1. indium bismuthide(11-20) surface (space group P63/mmc), slab thickness = 6.5 Å: LDA work function 4.47 eV
2. Co2GeSi (space group P21), (001) surface, 13.5 Å film: r2SCAN work function 4.59 eV
3. L10 NiPd: MACE-MPA-0 (machine-learned potential) cell volume per atom 13.2 A^3/atom
4. AlGaO3 (space group R3m), nanosheet, thickness 1 layer: PBE+D3 (remark: doubtful: it includes the strain energy of another functional's geometry) formation enthalpy -2.27 eV/atom
5. wurtzite GaN (space group P63mc), (10-10) surface, 8.3 Å film: PBE valence band maximum below the vacuum level 5.56 eV [experiment: GaN (P63mc): ionisation energy 7.5 eV (p-type; sum of electron affinity and band gap)]
6. Sn4Cu(110) surface (space group Ccce), slab thickness = 11.1 Å: PBE+D3 density of states within about 0.2 eV of the Fermi energy 0.453 states/eV per atom
7. GaAgAuCo(110) surface (space group P4mm), slab thickness = 4.1 Å: PBEsol density of states within about 0.2 eV of the Fermi energy 0.993 states/eV per atom
8. NiCo2FeB2 (space group Fmm2): PET-OMat-S (machine-learned potential) cell volume per atom 8.8 A^3/atom